Calculated properties

SiH(NMe2)3 adsorbed on amorphous SiO2 with 4.1 Si-CH3 per nm², molecular adsorbate, areal density 0.69 nm⁻² by r²SCAN+rVV10 (remark: one small patch, and a learned potential made the glass) → Bader charge on the adsorbate (net, positive for electron loss) 0.01 e, VL shift upon adsorption 0.07 eV
adsorbed BCl2 on Rh(111) by rev-vdW-DF2 → Bader charge on the adsorbate (net) -0.05 e, change in work function due to adsorption of one adsorbate per 1.01 nm² -0.09 eV, highest harmonic wavenumber of the adsorbate 637 cm^-1
adsorbed CCHC(O)CCHC on Mo(110) by rev-vdW-DF2 → Bader charge on the adsorbate (net) -2.75 e, change in work function due to adsorption of one adsorbate per 1.12 nm² -0.05 eV, highest harmonic wavenumber of the adsorbate 3045 cm^-1
CH3CH2O adsorbed on the Ru(0001) surface with 1.9 preadsorbed Cp ligands per nm², surface cell area 1.59 nm² by rev-vdW-DF2 → Bader charge on the adsorbate (net) -0.52 e, work function shift upon adsorption -0.21 eV, highest harmonic wavenumber of the adsorbate 3004 cm^-1
cyclo[C(CHCH)CHCHCHCH] adsorbed on Ir(111) by rev-vdW-DF2 → Bader charge on the adsorbate (net) -0.34 e, change in work function due to adsorption of one adsorbate per 1.03 nm² -1.29 eV, highest harmonic wavenumber of the adsorbate 3102 cm^-1